Calculated properties

a free-standing (001) film of 6 cation layers cut from polar orthorhombic (Pca21) HfO2, polar axis c, 1×2 cell, with 2 × (OH⁻ added on the positive face and H⁺ added on the negative face), doped with 1 Nb for Hf and 1 N for O per 52 Å² cell, dopants in the outermost cation layer at the polarization's negative face by r2SCAN+rVV10 (remark: not checked against measurements) → mean effective coordination number of Nb 3.9
free-standing (-111) slab of monoclinic (P21/c) ZrO2 with 6 cation layers, bare, doped with 1 Nb for Zr and 1 N for O per 44 Å² cell, dopants in the outermost cation layer by r2SCAN+rVV10 (remark: not checked against measurements) → mean effective coordination number of Nb 5.5, mean bond length of Nb 2.016 Å, mean Bader charge of Nb 2.69 e, mean number of cations bound to N 4, mean bond length of N 2.150 Å, mean Bader charge of N -1.55 e